Calculated properties

Task: estimate the EAM (force field) result for TaAl₅ [R3̄c] (+2.25% strain applied along the [0001] axis) (remark: doubtful: it relaxed to a cell whose proportions differ from the given one's by over 8%).
Answer: energy relative to the unstrained cell 2.035 meV/atom and uniaxial stress, positive in tension 1.697 GPa